First-principles data

Task: estimate the r2SCAN on HSE06 geometries result for a H(i)-V(Ga) pair in gallium(III) arsenide (charge 0, spin 1, about Cs symmetry, nucleus: As with 4 Ga at 2.45 to 2.47 Å, 4.06 Å from the atom with the most spin, mean of 2 alike) (remark: the ground state is unsure).
Answer: eQV_zz/h at the ⁷⁵As nucleus 13.0 MHz and Voronoi spin population of the atom 0.048 electrons